Simulation summary

Q: What does r²SCAN give for Ba₂K₂SCl₄ in Cm?
A: The computed band gap is 2.5 eV.

Q: What does r²SCAN give for InGdO₂ in P4/nmm (remark: the magnetic order is undecided)?
A: The magnetic moment is 0.0 μB/atom.

Task: estimate the r²SCAN result for Ni₃Mn₂Th in Cmmm.
Answer: lead of the best altermagnetic order over the best other -26.3 meV per magnetic atom

Q: What does r²SCAN give for YCu3O3 in R-3c?
A: The volume is 14 Å³/atom.

Task: estimate the HSE06 result for BaM in P6₃mc.
Answer: formation energy -1.8 eV/atom

Task: estimate the r²SCAN+rVV10 result for ZnBe2S3 in I-4m2.
Answer: density 3.12 g/cm³, energy above competing phases 29 meV/atom and cohesive energy 4.23 eV/atom

Task: estimate the r²SCAN result for ScSbO₄ in I4₁md.
Answer: shear modulus 95.2 GPa and Young's modulus 245 GPa

Q: What does r²SCAN+rVV10 give for SnPd₃O₅ in C2/c?
A: The density is 7.69 g/cm³, the energy above competing phases is 211 meV/atom and the cohesive energy is 4.30 eV/atom.

Q: What does diffusion Monte Carlo on cohesion (with LDA's fixed nodes, against r²SCAN) give for CaBa₂C₆O₆N₆ in R-3?
A: The correction by diffusion Monte Carlo to the cohesive energy is -0.04 eV per atom.

Task: estimate the r²SCAN+rVV10 result for CTeO₅ in C2/m.
Answer: formation energy -1.0 eV/atom

Task: estimate the r²SCAN+U result for NiY₂SrO₅ in Pnma.
Answer: volume 14 Å³/atom

Task: estimate the r²SCAN+rVV10 result for Ni3Ga2Sb4 in P-3m1.
Answer: density 7.50 g/cm³, energy above competing phases 47 meV/atom, cohesive energy 3.79 eV/atom and states at Fermi level 0.32 per eV per atom

Q: What does r²SCAN+U give for the (20-1) surface plane of V₂NiCl₆ in C2/m?
A: The surface energy is 0.5 J/m2.

Q: What does r²SCAN give for the (110) surface plane of Ir₁₆Sc₆Si₇ in Fm-3m?
A: The surface energy is 2.0 J/m2.

Task: estimate the r²SCAN result for Cr₃TiEuAs₅ in P6₃/mmc.
Answer: density 6.50 g/cm³, energy above competing phases 14 meV/atom, cohesive energy 3.89 eV/atom and states at Fermi level 0.37 per eV per atom

Q: What does PBEsol give for the (010) surface plane of Pd₅CoTi₂ in Cmcm?
A: The surface energy is 2.2 J/m2.

Q: What does r²SCAN+rVV10 give for Au₂ZrAsP in Pm?
A: The formation energy is -0.6 eV/atom.

Q: What does r²SCAN+rVV10 give for BiNi₂Mn in P4/mmm?
A: The volume is 15 Å³/atom.

Q: What does r²SCAN give for the (031) surface plane of Al₂Mn in Immm?
A: The work function is 4.4 eV.

Task: estimate the r²SCAN result for CdBe2O3 in P61.
Answer: volume 10 Å³/atom

Task: estimate the HSE06 result for ReBa₂O₄ in I4/mmm.
Answer: volume 15 Å³/atom

Task: estimate the r²SCAN result for CoFeAs in P-62m.
Answer: largest atomic moment 2.81 μB, magnetisation 0.00 T, size of the spin polarisation at Fermi level 0.00 % and lead of parallel spins over the best other order -7 meV per magnetic atom

Task: estimate the r²SCAN result for the (011) surface plane of Ga₂Na₄S₅ in P2₁/c.
Answer: surface energy 0.4 J/m2

Q: What does r²SCAN+rVV10 give for CrKTe₂ in Fd-3m?
A: The formation energy is -0.7 eV/atom.

Task: estimate the r²SCAN+U+rVV10 result for V₈Al₂YCs₃Si₁₄O₄₆ in P1 (remark: the magnetic order is undecided).
Answer: largest atomic moment 1.60 μB, magnetisation 0.04 T and lead of parallel spins over the best other order -11 meV per magnetic atom

Q: What does r²SCAN+rVV10 give for Mn₃CP in Cmcm?
A: The formation energy is -0.3 eV/atom.

Q: What does r²SCAN give for Mn₄V₄C in P4/mmm?
A: The formation energy is -0.3 eV/atom.

Q: What does r²SCAN give for La2HfO4 in R3m?
A: The density is 6.92 g/cm³, the energy above competing phases is 79 meV/atom and the cohesive energy is 7.06 eV/atom.

Task: estimate the r²SCAN result for Zr₄HfC₄ in C2 (NM calculation).
Answer: formation energy -1.0 eV/atom

Task: estimate the r²SCAN result for W₃Ge₂ in P4/mmm.
Answer: density 15.12 g/cm³, energy above competing phases 102 meV/atom, cohesive energy 6.23 eV/atom and states at Fermi level 0.32 per eV per atom

Experimentally, ZnAl2Se4 (Fd-3m) has a density of 4.84 g/cm³ (spinel, metastable high-pressure phase, X-ray density).
Q: What does r²SCAN give for ZnAl2Se4 in Fd-3m?
A: The density is 4.86 g/cm³, the energy above competing phases is 42 meV/atom and the cohesive energy is 3.63 eV/atom.

Q: What does r²SCAN give for Sr3AgOsO6 in R-3c?
A: The largest atomic moment is 1.35 μB, the magnetisation is 0.00 T and the lead of parallel spins over the best other order is -26 meV per magnetic atom.